polar orthorhombic (Pca21) Hf0.5Zr0.5O2 with Gd on 6.25% of the cation sites and compensating vacancies on 1.56% of the O sites, (111) film at -2% biaxial strain, one quasi-random Hf15Zr15Gd2O63 cell, lowest unconstrained path found for polarization reversal in 32 formula units / LDA (remark: not checked against measurements) / ΔEsw (switching barrier): 32.9 meV per formula unit
polar Pca2₁ phase of HfO2 with 12.5 cat.% B and compensating vacancies on 3.12% of O sites, σ = 0, Hf28B4O62 SQS (one configuration), homogeneous P reversal through P4_2/nmc / HSE06 on r2SCAN+rVV10 geometries (remark: not checked against measurements; the tetragonal structure is no minimum here, so the path may pass by others) / ΔEsw (switching barrier): 110.8 meV per formula unit
wurtzite AlN with B on 16.7% of the cation sites, (0001) film at -1% biaxial strain, one quasi-random Al40B8N48 cell, lowest unconstrained path found for polarization reversal in 48 formula units / LDA (remark: not checked against measurements) / ΔEsw (switching barrier): 86.1 meV per formula unit
polar orthorhombic (Pca2_1) HfO2, Al on 6.25% of cation sites, Ti on 3.12% of cation sites, compensating O vacancies on 1.56% of O sites, stress-free cell, one SQS of composition Hf29Al2TiO63, uniform +P to -P reversal, polar ↔ spacer layers / GGA-PBEsol (remark: not checked against measurements) / ΔEsw (switching barrier): 67.6 meV per formula unit / E_reversed − E_initial (dopants fixed in place): 20.0 meV per formula unit / spontaneous polarization Ps (half the switched charge along c): 44.5 μC cm⁻²
wurtzite Ga0.75Sc0.25N with Y on 16.7% of the cation sites, stress-free, one quasi-random Ga28Sc12Y8N48 cell, lowest unconstrained path found for polarization reversal in 48 formula units / r²SCAN (remark: not checked against measurements) / ΔEsw (switching barrier): 58.0 meV per formula unit
polar Pca2₁ phase of HfO2 with 6.25 cat.% Fe and compensating vacancies on 1.56% of O sites, stress-free cell, one SQS of composition Hf30Fe2O63, uniform +P to -P reversal, polar ↔ spacer layers / r2SCAN+rVV10 (remark: not checked against measurements; another path to the same state is lower) / ΔEsw (switching barrier): 84.8 meV per formula unit
Ge-doped polar orthorhombic Hf0.5Zr0.5O2 (Pca2₁) with Ge on 6.25% of cation sites, ε = -1% (biaxial), (111) film, Hf15Zr15Ge2O64 SQS supercell, uniform P reversal, oxygen moving across the cation planes via a Pbcm structure / r²SCAN (remark: not checked against measurements) / ΔEsw (switching barrier): 167.3 meV per formula unit / E_reversed − E_initial (dopants fixed in place): -4.1 meV per formula unit / spontaneous polarization Ps (half the switched charge along c): 78.1 μC cm⁻²
Pca2₁ ZrO2 with 3.12% Al on cation sites and 1.56% F on anion sites, stress-free, single Zr31AlO63F special quasirandom structure, collective polarization reversal through the Pbcm intermediate with oxygen crossing the cation planes / HSE06 on r2SCAN+rVV10 geometries (remark: not checked against measurements) / ΔEsw (switching barrier): 159.1 meV per formula unit